Simulation summary

[r2SCAN meta-GGA] a-InZnO (In:Zn = 1:5), Zn atom (bonded to 4 O; 3.95 Å from the defect) at an O vacancy holding one H (charge +1; as H on metal; the missing O was bonded to 1 In and 3 Zn; nearest metals In at 2.0 Å, Zn at 2.1 Å, Zn at 2.3 Å, Zn at 3.1 Å and Zn at 3.2 Å) (remark: such values missed their lab check; a learned potential made the glass): quadrupole coupling C_Q of ⁶⁷Zn = 20.9 MHz, field-gradient asymmetry η = 0.27